GGA-PBEsol predicts that substitutional Y (site 2 of 2) in Np (P4/nmm, #129) (sublattice concentration 1/32) has a density of states within about 0.4 eV of the Fermi level of 2.517 states/eV per atom.

r²SCAN gives TaRh2Al (I4/mmm) a density of states within about 0.2 eV of the Fermi level of 0.398 states/eV per atom and a mean Fermi velocity of 3.561 10⁵ m/s.

HSE12 gives the (110) surface of chalcopyrite ZnSnN2 (I-42d) (5.0 Å film) a calculated band gap of 1.83 eV.

WC predicts that BaPtBiO6 (P312) has a density of states within about 0.4 eV of the Fermi level of 0.614 states/eV per atom.

LDA gives the (001) face of YScN₂ (I4₁/amd, #141) (9.3 Å thick) a work function of 3.55 eV.

r²SCAN predicts that PtPd₁₄Bi (Amm2, #38) has a density of states within about 0.4 eV of the Fermi level of 1.454 states/eV per atom.

HSE12s predicts that an ultrathin sheet of Sb₃Se₄ (R3̄m, #166) (thickness of 2 layers) (remark: doubtful) has a work function of 4.56 eV.

MEAM (force field) gives the (110) face of VNi (P4/mmm, #123) (10.6 Å thick) a surface energy of 2.14 J/m2.

GGA-PBEsol gives the (001) surface of Hf2Ni3Cu4 (C2/m) (18.1 Å film) a density of states within about 0.2 eV of the Fermi level of 0.519 states/eV per atom.

HISS gives Ru on the Os site in OsSbTe (P2₁/c, #14) (sublattice concentration 1/16) a calculated widest gap near the Fermi level of 1.790 eV and a calculated gap between filled and empty levels of 1.790 eV.

GGA-PBEsol predicts that a neutral Au interstitial in CaPd3Au (Imma) (30-atom cell) has a density of states within about 0.4 eV of the Fermi level of 0.589 states/eV per atom.

GGA-PBEsol predicts that a neutral Mo self-interstitial in Y₂SiMoO₈ (C2, #5) (cell size N_atoms = 24) (remark: doubtful: it relaxed to a cell whose proportions differ from the given one's by over 8%) has a net spin moment of the cell of 0.391 μB and a largest spin moment on one atom of 0.288 μB.

GGA-PBEsol predicts that a neutral B vacancy in UFe3B2 (P6/mmm) (36-atom cell, from the pure elements) has a formation energy of 2.48 eV.

vdW-DF gives a neutral Bi vacancy defect (site 2 of 2) in InBi₄Se₇ (P3̄m1, #164) (relative to the pure elements, supercell of 36 atoms) (remark: doubtful: it includes the strain energy of another functional's geometry) a formation energy of 1.60 eV.

rVV10 predicts that an ultrathin sheet of Sn₄PtS₃Se₇ (Cm, #8) (thickness of 2 layers) (remark: doubtful) has an ionization energy of 6.14 eV.

In the lab, MgTe (P63mc) shows a band gap of 3.49 eV (β, wurtzite, direct). HSEsol gives wurtzite MgTe (P6₃mc, #186) a calculated widest gap near the Fermi level of 3.169 eV and a calculated gap between filled and empty levels of 3.169 eV.